formula	symmetry	case	theory	remark	result
clean (110) surface of molybdenum	-	MoOCl4 adsorbed on a full inhibitor layer of bis(dimethylamino)dimethylsilane (bound by SiMe2(NMe2)2 → SiC6H17N2* + ½ H2; 2.0 per nm²), cell footprint 1.54 nm²	transition-state theory on optB88-vdW//r2SCAN+rVV10	not checked against measurements; the adsorbed precursor is ionized, so this holds only at about one per cell; with estimated vibrations	Arrhenius activation energy of molecular desorption (400 °C) 2.65 eV; log10 of the rate constant of molecular desorption in s⁻¹ (250 °C) -9.0; log10 of the rate constant of molecular desorption in s⁻¹ (400 °C) -3.3; log10 of the rate constant of molecular desorption in s⁻¹ (550 °C) 0.3
amorphous MoO3 with 4.1 OH per nm² (a model of molybdenum's native oxide)	-	reaction O-H* + Ru(EtCp)2 → O-Ru(EtCp)* + EtCpH (Ru(EtCp)2 = bis(ethylcyclopentadienyl)ruthenium), 1.46 nm² cell, gas at 10 Pa	transition-state theory on rev-vdW-DF2//r2SCAN+rVV10	this method missed its lab check on sticking probabilities; an electron probably moves on adsorption; its electronic state is in doubt; one patch of a glass that a learned potential made; the adsorbed molecule is an ion	log10 of the net rate per site in s⁻¹, ignoring competing reactions (150 °C) -3.0; log10 of the net rate per site in s⁻¹, ignoring competing reactions (250 °C) -2.2; log10 of the net rate per site in s⁻¹, ignoring competing reactions (350 °C) -2.0; log10 of the net rate per site in s⁻¹, ignoring competing reactions (450 °C) -1.9
epitaxial Pt strained to the in-plane lattice of Fe(100)	-	-	rev-vdW-DF2	the same calculation in r2SCAN+rVV10 missed its lab check on wetting	energy per atom to add monolayer 1 from the unstrained bulk metal (negative if it wets) -0.70 eV; energy per atom to add monolayer 2 from the unstrained bulk metal 0.14 eV; energy per atom to add monolayer 3 from the unstrained bulk metal 0.03 eV; change in surface energy from the first monolayer, against the bulk metal -1.42 J/m²; energy per atom to bury the first monolayer under the substrate's top layer 0.42 eV
α-quartz SiO2(0001) surface with 9.7 F atoms/nm²	-	etch step (*O)2SiF2 + HF(g) → (*O)SiF3 + *OH (HF breaking the Si-O back bond), computational cell spanning 1.44 nm² in the surface plane	rev-vdW-DF2//r2SCAN+rVV10	not checked against measurements	adsorption energy before reaction (negative if bound) -0.23 eV; reaction energy (from the separated reactants to the product) 0.00 eV; reaction energy (from the separated reactants to the product, at the best site found) -0.32 eV
amorphous Al2O3 film surface with an areal OH density of 7.2/nm²	-	reaction O-H* + MoCl5 → O-MoCl4* + HCl at a full inhibitor layer of aniline (bound by aniline + OH* → C6H6N* + H2O; 4.5 per nm²), cell footprint 1.11 nm²	HSE06-D3(BJ)//r2SCAN+rVV10	not checked against measurements; from a constrained structure, not a true saddle; one patch of a glass that a learned potential made; the slab has a lower form	transition-state energy (relative to the separated reactants) 3.16 eV; shift of the transition-state energy by the inhibitor (inhibited less uninhibited surface, each at its best site) 4.60 eV
ScZn12	I4/mmm	-	rev-vdW-DF2	not checked against measurements	harmonic free energy of formation at 200 °C -0.124 eV/atom; harmonic free energy of formation at 300 °C -0.122 eV/atom; harmonic free energy of formation at 400 °C -0.120 eV/atom
Cl substitution for Al at the coincidence-lattice interface between RhAl(110) and O-terminated α-quartz SiO2(0001)	-	1.25 nm² of interface per solute atom, surface cell ratio 10:6, relative rotation 0°, residual SiO2 strain 0.9% / -1.1%	RPBE	the same calculation in r2SCAN missed its lab check; an idealized interface, with no sites tried inside the SiO2; the partner has distorted; a lower structure may exist; a lower, rearranged form isn't counted; the conductor would break within itself first; the fracture surfaces are metastable; the bare oxygen-rich face may have a lower form	Rice-Wang change in the work of separation per solute atom (negative if embrittling) (solute on the RhAl fracture surface) -3.95 eV
gas-phase reaction RhCp(CO)(NMe3) → RhCp(CO) + NMe3	-	-	a collision-limit estimate on PBE0-D3(BJ)	not checked against measurements; a ground state's spin is unsure	log10 of an upper bound on the high-pressure rate constant in s⁻¹ (200 °C) 4.2; log10 of an upper bound on the high-pressure rate constant in s⁻¹ (300 °C) 6.8; log10 of an upper bound on the high-pressure rate constant in s⁻¹ (400 °C) 8.6
H at the asymmetric 104° grain boundary (2 -3 5)/(-1 0 -1) in MnP-type NiSi	-	lowest arrangement found, 3.16 solute atoms per nm²	LAK + Landauer transport	the same calculation in r2SCAN missed its lab check on pure metals' clean boundaries; the solute changed the boundary's structure; may depend on the cell's size; may not be converged	specific resistance added to the clean boundary's -0.22 fΩ m²; specific resistance 1.79 fΩ m²; mean electron reflection probability (incident from the (2 -3 5) grain) 49.8 %; mean electron reflection probability (incident from the (-1 0 -1) grain) 53.3 %; Landauer conductance per area 0.2882 ×10¹⁵ S/m²
gaseous GaMe2(NC4H8)⁺	-	doublet, cation of: dimethyl(pyrrolidino)gallium	ωB97X-D3(BJ)	-	zero-point energy 5.196 eV
amorphous Ga2O3	-	Ga atom (neighbours O at 1.85, 1.87, 1.93 and 1.95 Å; H at 1.77 Å; nearest metal Ga at 3.02 Å; 1.77 Å from the defect) at interstitial H (charge 0; as H on metal; nearest metals Ga at 1.8 Å, Ga at 1.9 Å, Ga at 2.4 Å, Ga at 2.9 Å and Ga at 3.0 Å)	HSE06 on r2SCAN geometries	a learned potential made the glass; the structure isn't a minimum in HSE06; this form is never the stable one in HSE06	net s spin on the atom (in its PAW sphere) 0.008 electrons; net p spin on the atom (in its PAW sphere) 0.026 electrons; net d spin on the atom (in its PAW sphere) 0.030 electrons
vanadium aluminum carbide	P6_3/mmc	vacancy-mediated migration of Cu, substitutional on the Al site, paired with V_Al	PBEsol on r2SCAN geometries	not checked against measurements	solute-vacancy binding energy (positive if they attract) -0.10 eV
a bilayer of H-MoSTe (Te-Mo-S from the bottom) on MoSe2 sliding from AbA BaB to AbA CbC stacking	-	sites lettered from the bottom, anions in capitals, strained to a common lattice	HSE06-D3(BJ) on r2SCAN+rVV10 geometries	not checked against measurements	change in the electrostatic potential step (vacuum above minus below) 17.2 mV; switchable 2D polarization (half the magnitude of the change in the vertical dipole per area) 0.076 pC/m
bare Ru(0001) versus amorphous HfO2 with 6.7 OH per nm²	-	initial uptake of HfI4 after the inhibitor butylphosphonic acid (100 Pa; a full layer wherever it stays), precursor at 10 Pa	transition-state theory on optB88-vdW//r2SCAN+rVV10 (no better than guessing on published processes)	r2SCAN+rVV10 missed its lab check on sticking probabilities; first steps on ideal surfaces, not a film's selectivity; one patch of a glass that a learned potential made; this approach missed its lab check on selectivity; uptake on HfO2 is rough; uptake on Ru(0001) may be too low	log10 of the uptake rate on Ru(0001) over that on HfO2 (150 °C) -44.5; log10 of the uptake rate on Ru(0001) over that on HfO2 (250 °C) -35.9
gas-phase dissociative ionization e⁻ + P(OEt)3 → P(OEt)2 + OEt⁺ (rearranged) + 2 e⁻	-	-	r2SCAN-D4//ωB97X-D3(BJ)	not checked against measurements	thermochemical threshold energy at 0 K 10.07 eV
clean (111) surface of copper	-	reaction MoCl5 → MoCl5* (between the inhibitors) at a full inhibitor layer of butanethiol (bound by BuSH → C4H9S* + ½ H2; 6.1 per nm²), less one molecule per cell,, cell footprint 1.48 nm²	optB88-vdW//r2SCAN+rVV10	not checked against measurements	reaction energy (from the separated reactants to the adsorbed products) -1.29 eV
clean (110) surface of tungsten	-	reaction AlCl3 → AlCl2* + Cl* at a full inhibitor layer of (dimethylamino)trimethylsilane (bound by SiMe3(NMe2) → SiC5H14N* + ½ H2; 2.0 per nm²), at a gas pressure of 10 Pa, in a 1.48 nm² simulation cell	transition-state theory on rev-vdW-DF2//r2SCAN+rVV10	not checked against measurements; from a constrained structure, not a true saddle; the inhibitors move aside, over an unknown barrier; the top may be a constrained point on the way into the layer; with estimated vibrations	Arrhenius activation energy of the reaction from the adsorbed state (250 °C) 0.67 eV; log10 of the rate constant of the reaction from the adsorbed state in s⁻¹ (250 °C) 6.2; log10 of the reaction probability per collision (250 °C) -0.1
the aqueous cleavage of the Zn-O bond of Zn(OH)(H2O)2-OZn(OH)(H2O)2 (a cluster model of an oxide of In, Ga, Zn or Sn, such as IGZO or ITO) by two HF	-	3 further explicit waters, etchant at 1 mol/L, its parts already together, a path on which the metal first binds the new group	LC-ωPBE-D3(BJ)/SMD//B3LYP-D4	this method missed its lab check; includes the metal's uptake of water; the metal may hold too few waters; forms with a further bridge, which can be much lower, were left out	Gibbs energy of the reactant complex relative to the separated reactants (25 °C) -62.0 kJ/mol; Gibbs energy of the first transition state relative to the separated reactants (Zn-F forms, 25 °C) -43.0 kJ/mol; Gibbs energy of the first intermediate relative to the separated reactants (with the bond whole and a new group other than water on the metal, 25 °C) -66.0 kJ/mol; Gibbs energy of the second transition state relative to the separated reactants (H transfer, 25 °C) -39.7 kJ/mol; Gibbs energy of the second intermediate relative to the separated reactants (with the bond whole and a new group other than water on the metal, 25 °C) -40.6 kJ/mol; Gibbs energy of the third transition state relative to the separated reactants (Zn-O breaks, 25 °C) -28.5 kJ/mol
HfNi2Si2	I4/mmm	r²SCAN geometry	r2SCAN + Boltzmann transport with a constant relaxation time	this method missed its lab check on Hall coefficients for a constant mean free path	ordinary weak-field Hall coefficient at 295 K (negative if electron-like) (field along a) 1.24 ×10⁻¹⁰ m³/C; ordinary weak-field Hall coefficient at 295 K (negative if electron-like) (field along c) 0.353 ×10⁻¹⁰ m³/C; ordinary weak-field Hall coefficient at 295 K (negative if electron-like) (averaged over directions) 0.947 ×10⁻¹⁰ m³/C
CH2NH adsorbed on Co(0001)	-	-	RPBE//rev-vdW-DF2	the same calculation in rev-vdW-DF2 missed its lab check	adsorption energy (negative if bound) -0.56 eV; formation energy (against CH4(g), NH3(g) and H2(g)) 1.89 eV
gas-phase dissociative electron attachment e⁻ + Rh(cod) → Rh⁻ + cod	-	cod: 1,5-cyclooctadiene	B2GP-PLYP-D3(BJ)//ωB97X-D3(BJ)	not checked against measurements; an atom's spin-orbit lowering may be too small	thermochemical threshold energy at 0 K 2.15 eV
substrate-free HfO2 film with a thickness of 7 cation layers, cut parallel to the (110) plane of the polar Pca21 crystal	-	polar axis [001], no adsorbates	r2SCAN+rVV10	not checked against measurements; the k-mesh can miss a band edge	ionisation energy (face with the higher vacuum level) 5.50 eV; ionisation energy (face with the lower vacuum level) 5.38 eV; electron affinity (face with the higher vacuum level) 1.78 eV; electron affinity (face with the lower vacuum level) 1.66 eV; calculated band gap (counting any surface states) 3.72 eV
an isolated pair of neutral Ti and Au atoms	-	lowest electronic state found, positive if the Au end is positive	scalar-relativistic r2SCAN	-	dipole moment (0.3 Å apart) -0.03 D; dipole moment (0.35 Å apart) 0.69 D; dipole moment (0.4 Å apart) -0.81 D; dipole moment (0.45 Å apart) 2.37 D; dipole moment (0.5 Å apart) -1.62 D; dipole moment (0.6 Å apart) -4.04 D
amorphous 3:1:2 indium-gallium-zinc oxide	-	O atom (bonded to 2 In and 1 Ga; 1.69 Å from the defect) at interstitial H (charge -1; as a hydroxyl; nearest metals Zn at 2.3 Å, Ga at 2.4 Å, Zn at 2.7 Å, In at 2.8 Å and Ga at 2.8 Å)	r2SCAN	not checked against measurements; a learned potential made the glass; it may ionize in a larger cell; metals trap two of the electrons, and in HSE06 such forms are almost never as stable as charge +1; includes a lasting rearrangement of the glass; without the cell's charged background, about 0.2 eV higher per unit of positive charge; with the core hole its sign may differ	initial-state O 1s binding-energy shift (relative to its element's mean in the defect-free film) 0.12 eV; initial-state O 1s binding-energy shift (relative to the same atom without the defect) 0.31 eV